Calculated properties

LaPdSb (P63/mmc); r2SCAN+rVV10; shear modulus 36 GPa; Young's modulus 95 GPa
Pd2AuAs6 (Pca21); r²SCAN; energy above competing phases 15 meV/atom; states at Fermi level 0.25 per eV per atom
Ta7Si5As6S(001) (P-4m2), slab: large; r²SCAN; adsorption energy of H by r2SCAN 0.30 eV; adsorption energy of CO by r2SCAN -0.46 eV; adsorption energy of H less that of CO by r2SCAN 0.76 eV
M'-type GdTaO4, neutral V_O defect, O-rich limit; r²SCAN; defect formation energy 6.3 eV